anatase (TiO2), +1% biaxial strain in the (001) plane by Buckingham (force field) → E_strain 2.955 meV atom⁻¹, average in-plane stress (σxx + σyy)/2 (tensile > 0) 4.125 GPa
Pt3SeS3Te2 (space group P3m1), P3m1 order with 0% unlike pairs by r2SCAN+D3(BJ) → V/N 21 Å^3/atom